Calculated properties

compound & symmetry & functional & result & measured \\
\hline
LuPb2 & Immm & r²SCAN & crystal density 11.61 g/cc; cohesive energy per atom 3.53 eV atom⁻¹; Fermi-level density of states 0.744 per eV per atom & - \\
Sr4Cu3MnO9 & Pm-3n & r²SCAN & crystal density 5.61 g/cc; formation energy ΔE_cp relative to the most competing phases 46 meV/atom; cohesive energy per atom 4.91 eV atom⁻¹ & - \\
BaFe2Cu4As2 & P4/mmm & r²SCAN+rVV10 & crystal density 7.24 g/cc; cohesive energy per atom 4.10 eV atom⁻¹; Fermi-level density of states 0.417 per eV per atom & - \\
Ba3NiO4 & P4/mbm & r²SCAN+U & crystal density 6.16 g/cc; formation energy ΔE_cp relative to the most competing phases 194 meV/atom & - \\
Tl4HfS4 & I-4 & GGA-PBE & crystal density 5.87 g/cc; formation energy ΔE_cp relative to the most competing phases 67 meV/atom; cohesive energy per atom 3.70 eV atom⁻¹ & - \\
LiTlCl2 & P63mc & r²SCAN+rVV10 & crystal density 4.53 g/cc; formation energy ΔE_cp relative to the most competing phases 84 meV/atom; cohesive energy per atom 3.24 eV atom⁻¹ & - \\
HfNBr & P4/nmm & r²SCAN+D4 & crystal density 7.80 g/cc & - \\
PtBi2 & P31m & GGA-PBE & crystal density 12.49 g/cc; formation energy ΔE_cp relative to the most competing phases 20 meV/atom; cohesive energy per atom 3.76 eV atom⁻¹; Fermi-level density of states 0.33 per eV per atom & PtBi2 (pyrite, Pa-3): density = 13.526 g/cm³ (298 K) \\
B2 YIn & Pm-3m & r²SCAN & crystal density 6.39 g/cc; formation energy ΔE_cp relative to the most competing phases 18 meV/atom; cohesive energy per atom 3.86 eV atom⁻¹; Fermi-level density of states 0.46 per eV per atom & - \\
CsV3Pb4Bi & P6/mmm & r²SCAN & crystal density 8.19 g/cc; cohesive energy per atom 3.15 eV atom⁻¹; Fermi-level density of states 0.461 per eV per atom & - \\
Cs2SnS3 & C2/m & r²SCAN & crystal density 3.58 g/cc; formation energy ΔE_cp relative to the most competing phases -33 meV/atom; cohesive energy per atom 3.39 eV atom⁻¹ & - \\
Ti2CuSb3 & P-4m2 & GGA-PBE & crystal density 7.26 g/cc; formation energy ΔE_cp relative to the most competing phases 58 meV/atom; cohesive energy per atom 3.99 eV atom⁻¹; Fermi-level density of states 0.83 per eV per atom & - \\
CaFeO2Cl & C2/m & r²SCAN & crystal density 3.36 g/cc; formation energy ΔE_cp relative to the most competing phases -15 meV/atom; cohesive energy per atom 5.09 eV atom⁻¹ & - \\
MgCrN2 & R-3m & r²SCAN & crystal density 4.71 g/cc; formation energy ΔE_cp relative to the most competing phases 35 meV/atom; cohesive energy per atom 4.53 eV atom⁻¹; Fermi-level density of states 0.69 per eV per atom & - \\
Mn3Si & Pm-3m & r²SCAN & crystal density 6.51 g/cc; cohesive energy per atom 3.82 eV atom⁻¹; Fermi-level density of states 0.45 per eV per atom & Mn3Si (β): density = 6.6 g/cm³ (high-temperature form) \\
In3S5 & P-1 & r²SCAN & crystal density 4.65 g/cc; formation energy ΔE_cp relative to the most competing phases 97 meV/atom; cohesive energy per atom 3.37 eV atom⁻¹ & - \\